First-principles data

According to LDA, tetragonal TlAlPo2 (I4/mcm, No. 140) (remark: doubtful: the gap is so narrow that the bands may be inverted) has a directionally averaged hole effective mass (harmonic mean) of 0.482 m0.
According to r2SCAN, MgTl2SiSe4 (I-42m) has a directionally averaged hole effective mass (harmonic mean) of 0.622 m0.
According to PBEsol, monoclinic Mg4ZnCd5Se8Te2 (Cm, No. 8) has a directionally averaged hole effective mass (harmonic mean) of 0.410 m0 and an enthalpy of mixing ΔH_mix from the R3m end members Mg2Zn3Se4Te and Mg2Cd3Se4Te of 2.149 meV/atom.
According to BEEF-vdW, monoclinic Ge4SeTe3 (P2/c, No. 13) has a directionally averaged hole effective mass (harmonic mean) of 0.117 m0.
At the LDA level, GeO (Pca21) shows a directionally averaged hole effective mass (harmonic mean) of 1.167 m0.
At the rev-vdW-DF2 level, monoclinic HfZr2Se3S3 (Cm, No. 8) shows a directionally averaged hole effective mass (harmonic mean) of 0.270 m0.
According to vdW-DF2, trigonal Sn2PtSe6 (P-31m, No. 162) has a directionally averaged hole effective mass (harmonic mean) of 0.181 m0, a G_VRH of 13.73 GPa, a Hill Young's modulus EH of 35.05 GPa, a single-crystal elastic constant C11 of 90.27 GPa, a single-crystal elastic constant C12 of 20.91 GPa and a single-crystal elastic constant C13 of 12.89 GPa.
At the r²SCAN+D3(BJ) level, a 2D slab of rhombohedral HfPt2S6 (R-3, No. 148) (1L) shows a directionally averaged hole effective mass (harmonic mean) of 2.355 m0.
According to r²SCAN+D3(BJ), a 2D slab of triclinic rhenium ditelluride (P-1, No. 2) (2-layer) has a directionally averaged hole effective mass (harmonic mean) of 1.212 m0.
According to r2SCAN, monoclinic In2Ga2Al2PN5 (C2, No. 5) (remark: doubtful) has a directionally averaged hole effective mass (harmonic mean) of 0.877 m0.
According to LDA+SOC, a sheet of SiSe2 (P-4m2) (2 layers) has a directionally averaged hole effective mass (harmonic mean) of 0.506 m0.
According to r2SCAN, monoclinic Mg3SeS2 (Pm, No. 6) has a directionally averaged hole effective mass (harmonic mean) of 0.797 m0 and an enthalpy of mixing ΔH_mix from the R3m end members MgSe and MgS of 7.804 meV/atom.